Relaxed structures from a DFT study of the etch step ClF3(g) → ClF2 (near the surface, with no covalent bond to it) + F (on 1 Se), where the ClF2 is held as an anion (ClF3 breaking its Cl-F bond) on monolayer MoSe2

They can include metastable forms, forms that only their symmetry keeps from distorting, and reference structures, such as a clean host or a free molecule. Many lattices were held, and may come from another functional. Learned potentials proposed many of the starting structures, and made any amorphous part.

A slab (1 Cl, 3 F, 16 Mo and 32 Se atoms), relaxed in r2SCAN+rVV10 with the first atom held:
52
Lattice="13.2216 0 0 -6.6108 11.4502 0 0 0 20" pbc="T T F"
Se 1.653 0.954 6
Se 8.264 0.949 6.006
Se 4.959 0.953 6.003
Se 11.569 0.953 6.002
Se 0 3.815 6.003
Se 3.305 3.815 6.004
Se 6.609 3.814 6.003
Se 9.917 3.813 6.003
Se -1.652 6.677 5.998
Se 1.653 6.678 6.021
Se 4.957 6.677 6
Se 8.263 6.674 5.994
Se -3.304 9.543 5.998
Se 0 9.539 6.006
Se 3.307 9.539 6.005
Se 6.61 9.543 5.998
Mo 0 1.907 7.66
Mo 3.306 1.907 7.66
Mo 6.61 1.906 7.662
Mo 9.917 1.906 7.661
Mo -1.653 4.772 7.661
Mo 1.653 4.755 7.667
Mo 4.958 4.771 7.662
Mo 8.264 4.769 7.658
Mo -3.308 7.631 7.652
Mo -0.017 7.636 7.668
Mo 3.322 7.636 7.668
Mo 6.613 7.632 7.652
Mo -4.958 10.495 7.656
Mo -1.653 10.496 7.66
Mo 1.653 10.491 7.665
Mo 4.959 10.496 7.66
Se 1.653 0.95 9.316
Se 4.957 0.953 9.319
Se 8.264 0.952 9.32
Se 11.57 0.953 9.319
Se -0.007 3.809 9.324
Se 3.311 3.809 9.326
Se 6.612 3.816 9.319
Se 9.915 3.816 9.319
Se -1.672 6.678 9.32
Se 1.653 6.677 9.291
Se 4.978 6.678 9.321
Se 8.264 6.678 9.313
Se -3.308 9.538 9.315
Se -0.006 9.546 9.325
Se 3.312 9.546 9.324
Se 6.614 9.538 9.315
F 3.401 6.045 12.086
F -0.099 6.075 12.098
Cl 1.65 6.065 12.061
F 1.651 5.568 13.65

A slab (1 Cl, 3 F, 16 Mo and 32 Se atoms), relaxed in r2SCAN+rVV10 with the first atom held:
52
Lattice="13.2216 0 0 -6.6108 11.4502 0 0 0 20" pbc="T T F"
Se 1.653 0.954 6
Se 4.959 0.955 6.002
Se 8.262 0.958 6.007
Se 11.566 0.957 6.003
Se -0.005 3.82 5.998
Se 3.303 3.82 5.997
Se 6.613 3.819 6.002
Se 9.915 3.821 6.005
Se -1.655 6.682 6.005
Se 1.648 6.685 6
Se 4.957 6.686 6.001
Se 8.264 6.683 6.005
Se -3.307 9.544 6.005
Se -0.002 9.545 6.005
Se 3.303 9.546 6.004
Se 6.61 9.546 6.004
Mo -0.001 1.913 7.658
Mo 3.304 1.909 7.656
Mo 6.608 1.912 7.662
Mo 9.916 1.913 7.663
Mo -1.653 4.774 7.662
Mo 1.648 4.775 7.655
Mo 4.958 4.776 7.655
Mo 8.263 4.774 7.663
Mo -3.305 7.636 7.663
Mo -0.003 7.636 7.662
Mo 3.302 7.636 7.659
Mo 6.61 7.638 7.662
Mo -4.959 10.498 7.662
Mo -1.655 10.499 7.663
Mo 1.651 10.499 7.663
Mo 4.957 10.5 7.662
Se 1.652 0.959 9.316
Se 4.954 0.959 9.321
Se 8.261 0.959 9.32
Se 11.57 0.959 9.32
Se 0.001 3.818 9.318
Se 3.305 3.821 9.304
Se 6.606 3.822 9.319
Se 9.916 3.821 9.321
Se -1.653 6.68 9.322
Se 1.65 6.68 9.319
Se 4.954 6.681 9.318
Se 8.262 6.683 9.321
Se -3.306 9.545 9.321
Se -0.002 9.545 9.321
Se 3.304 9.543 9.319
Se 6.61 9.545 9.319
F 2.136 2.765 12.24
Cl 2.58 4.241 12.747
F 0.92 4.684 12.695
F 4.204 3.679 12.754

A slab (1 Cl, 3 F, 16 Mo and 32 Se atoms), relaxed in r2SCAN+rVV10 with the first atom held:
52
Lattice="13.2216 0 0 -6.6108 11.4502 0 0 0 20" pbc="T T F"
Se 1.653 0.954 6
Se 4.978 0.949 5.927
Se 11.535 0.95 5.918
Se 8.255 0.95 5.938
Se -0.016 3.836 5.92
Se 3.309 3.833 5.922
Se 6.608 3.809 5.944
Se 9.91 3.812 5.945
Se -1.652 6.671 5.933
Se 1.644 6.668 5.934
Se 4.956 6.669 5.927
Se 8.258 6.665 5.939
Se -3.295 9.522 5.924
Se -0.006 9.537 5.944
Se 3.297 9.543 5.933
Se 6.594 9.518 5.922
Mo 6.613 1.897 7.603
Mo 9.901 1.897 7.599
Mo -0.09 1.954 7.584
Mo 3.389 1.957 7.596
Mo -1.65 4.776 7.602
Mo 1.646 4.756 7.599
Mo 4.949 4.773 7.595
Mo 8.258 4.762 7.6
Mo -3.298 7.622 7.589
Mo -0.006 7.621 7.597
Mo 3.304 7.625 7.578
Mo 6.596 7.623 7.592
Mo -4.963 10.4 7.593
Mo -1.663 10.497 7.599
Mo 1.646 10.497 7.596
Mo 4.959 10.496 7.59
Se 1.645 0.959 8.991
Se 3.299 9.529 9.246
Se 4.983 0.948 9.274
Se 8.258 0.945 9.264
Se 11.535 0.948 9.263
Se -0.019 3.839 9.274
Se 3.311 3.844 9.274
Se 6.606 3.815 9.26
Se 9.911 3.814 9.259
Se -1.651 6.674 9.267
Se 1.656 6.677 9.25
Se 4.943 6.675 9.257
Se 8.261 6.67 9.252
Se -3.291 9.508 9.265
Se -0.002 9.531 9.256
Se 6.585 9.511 9.261
F 1.641 0.92 10.754
F 0.055 5.662 11.251
Cl 1.67 4.714 11.925
F 3.133 3.858 12.441

A slab (1 Cl, 3 F, 16 Mo and 32 Se atoms), relaxed in r2SCAN+rVV10 with the first atom held:
52
Lattice="13.2216 0 0 -6.6108 11.4502 0 0 0 20" pbc="T T F"
Se 1.653 0.954 6
Se 4.956 0.953 6
Se 8.261 0.954 6.003
Se 11.567 0.954 6.018
Se 0 3.818 5.999
Se 3.3 3.814 6
Se 6.606 3.813 5.996
Se 9.914 3.816 5.994
Se -1.653 6.679 5.999
Se 1.651 6.679 6.001
Se 4.952 6.678 5.996
Se 8.263 6.681 5.99
Se -3.306 9.544 5.999
Se 0.002 9.543 6.004
Se 3.304 9.54 6.003
Se 6.608 9.541 5.995
Mo 8.261 4.773 7.648
Mo 6.611 7.631 7.648
Mo 0.014 1.917 7.662
Mo 3.304 1.906 7.659
Mo 6.608 1.907 7.659
Mo 9.899 1.92 7.664
Mo -1.657 4.769 7.656
Mo 1.649 4.772 7.659
Mo 4.955 4.77 7.654
Mo -3.308 7.633 7.653
Mo -0.001 7.633 7.659
Mo 3.302 7.632 7.659
Mo -4.962 10.494 7.657
Mo -1.654 10.497 7.659
Mo 1.655 10.498 7.663
Mo 4.96 10.477 7.664
Se 1.658 0.949 9.322
Se 4.956 0.954 9.318
Se 8.255 0.957 9.325
Se 11.569 0.955 9.279
Se -0.003 3.825 9.322
Se 3.305 3.817 9.315
Se 6.609 3.82 9.312
Se 9.904 3.835 9.316
Se -1.657 6.679 9.314
Se 1.65 6.678 9.318
Se 4.96 6.677 9.313
Se 8.261 6.678 9.309
Se -3.308 9.539 9.314
Se -0.002 9.541 9.318
Se 3.303 9.534 9.325
Se 6.62 9.524 9.316
Cl 11.605 0.975 12.084
F 10.743 2.501 12.11
F 5.859 10.898 12.108
F 11.654 1.001 13.756

A slab (1 Cl, 3 F, 16 Mo and 32 Se atoms), relaxed in r2SCAN+rVV10 with the first atom held:
52
Lattice="13.2216 0 0 -6.6108 11.4502 0 0 0 20" pbc="T T F"
Se 1.653 0.954 6
Se 4.96 0.954 6.001
Se 8.264 0.956 6.005
Se 11.567 0.955 6.004
Se -0.001 3.817 6.003
Se 3.306 3.819 6.001
Se 6.612 3.817 6.005
Se 9.916 3.817 6.006
Se -1.653 6.678 6.005
Se 1.653 6.679 6.005
Se 4.958 6.68 6.004
Se 8.264 6.679 6.004
Se -3.305 9.54 6.002
Se 0.002 9.541 6.004
Se 3.305 9.541 6.004
Se 6.61 9.541 6.001
Mo -0.001 1.909 7.659
Mo 3.308 1.91 7.657
Mo 6.611 1.909 7.662
Mo 9.916 1.908 7.665
Mo -1.652 4.771 7.664
Mo 1.653 4.769 7.661
Mo 4.958 4.771 7.661
Mo 8.264 4.772 7.664
Mo -3.306 7.633 7.663
Mo 0 7.633 7.662
Mo 3.306 7.633 7.662
Mo 6.611 7.634 7.661
Mo -4.958 10.494 7.657
Mo -1.653 10.497 7.659
Mo 1.653 10.496 7.662
Mo 4.959 10.495 7.66
Se 1.655 0.956 9.307
Se 4.956 0.954 9.318
Se 8.262 0.954 9.321
Se 11.572 0.953 9.32
Se 0.002 3.815 9.321
Se 3.306 3.816 9.319
Se 6.61 3.817 9.32
Se 9.916 3.818 9.322
Se -1.653 6.679 9.321
Se 1.653 6.678 9.32
Se 4.959 6.679 9.32
Se 8.263 6.682 9.323
Se -3.304 9.543 9.317
Se -0.001 9.542 9.318
Se 3.307 9.541 9.319
Se 6.611 9.541 9.318
F 0.395 0.097 12.308
F -5.002 9.587 12.486
Cl -4.654 11.266 12.635
F 2.168 1.515 12.751

A slab (1 Cl, 3 F, 16 Mo and 32 Se atoms), relaxed in r2SCAN+rVV10 with the first atom held:
52
Lattice="13.2216 0 0 -6.6108 11.4502 0 0 0 20" pbc="T T F"
Se 1.653 0.954 6
Se 4.962 0.955 5.996
Se 8.272 0.957 5.997
Se 11.575 0.957 6.004
Se 0.005 3.82 6.005
Se 3.309 3.822 6
Se 6.617 3.823 5.998
Se 9.923 3.822 6.003
Se -1.647 6.684 6.005
Se 1.658 6.683 6.005
Se 4.964 6.683 6.004
Se 8.269 6.684 6.005
Se -3.303 9.543 6.001
Se 0.007 9.543 6
Se 3.313 9.544 6.005
Se 6.616 9.544 6.005
Mo 0.006 1.911 7.662
Mo 3.307 1.911 7.654
Mo 6.619 1.912 7.652
Mo 9.921 1.912 7.66
Mo -1.647 4.776 7.663
Mo 1.659 4.774 7.662
Mo 4.963 4.772 7.659
Mo 8.269 4.775 7.661
Mo -3.3 7.639 7.663
Mo 0.006 7.639 7.663
Mo 3.311 7.636 7.663
Mo 6.616 7.637 7.663
Mo -4.952 10.5 7.661
Mo -1.648 10.495 7.654
Mo 1.657 10.501 7.66
Mo 4.965 10.5 7.663
Se 1.66 0.958 9.32
Se 4.963 0.954 9.292
Se 8.267 0.96 9.318
Se 11.574 0.959 9.32
Se 0.006 3.82 9.32
Se 3.312 3.816 9.317
Se 6.615 3.816 9.315
Se 9.921 3.82 9.319
Se -1.646 6.684 9.321
Se 1.659 6.682 9.32
Se 4.964 6.68 9.319
Se 8.269 6.682 9.32
Se -3.298 9.548 9.319
Se 0.005 9.549 9.319
Se 3.31 9.546 9.319
Se 6.617 9.546 9.321
F 4.99 2.38 12.174
Cl 4.965 0.843 12.698
F 3.25 0.937 12.653
F 6.683 0.886 12.662
